{"formula": "orthorhombic ZnCd2Mg2Se5", "sg": "Imm2", "xc": "DFT-PBEsol", "average electron effective mass [m_0]": 0.12}
{"formula": "tetragonal YSi2NbO8", "sg": "I-4", "xc": "DFT-PBEsol", "static εr": 18}
{"formula": "Zr2Ti2GeSi", "sg": "P4mm", "xc": "PET-OMat-S (machine-learned potential)", "volume per atom [Å³/atom]": 18}
{"formula": "monoclinic SnZnLi2Se2Te2", "sg": "C2", "xc": "DFT-r2SCAN", "remark": "doubtful", "mean high-frequency relative permittivity": 6.505, "n∞ (orientational average)": 2.551}